First-principles data

Compound & Case & Method & Remark & Atomic charge of Zr from Bader analysis [e] & Overall QTAIM (Bader) charge of the ligands [e] & Zr atom outward displacement [angstrom] & Shortest Zr-surface bond distance, d$_{min}$ [angstrom] & Remaining back-bond count of the Zr atom to the surface \\
\hline
β-ZrF$_{4}$(100) slab with one ZrF$_{4}$ unit added & added Zr atom (originally bonded to 6 F) carrying 3 tfac (the surface has 3 F fewer; tfac = trifluoroacetylacetonate), 1.54 nm² cell & r2SCAN+rVV10 & crowded by its periodic images & 2.82 & -1.85 & 0.40 & 2.11 & 3 \\